First-principles data

Compound	Space group	System	Method	Result
CaScO(BO3)	Pnma	Ca migration by the interstitial mechanism, charge: 2, path: the easiest	HSE06 on a learned potential's paths	migration barrier 0.43 eV
Bi1 I1 O3 Te1(110) surface	P21/c	top layer O, then O (out of TeO2), Te, TeO (out of TeO2) and O	r2SCAN+rVV10	tensile surface stress averaged over directions 0.0 N/m
MgZn3Se4	P-43m	interstitial H	DD-RSH-CAM	transition level above valence band (+1/-1) 2.23 eV; transition level below conduction band (+1/-1) 1.10 eV
spinel AgIn5S8	-	Ag_{i} center	HSE	transition level above valence band (+1/0) 0.94 eV; transition level below conduction band (+1/0) 0.01 eV